{"formula": "V2CSi", "sg": "Pmn21", "xc": "BLYP", "remark": "doubtful: it includes the strain energy of another functional's geometry", "ΔHf [eV/atom]": -0.25}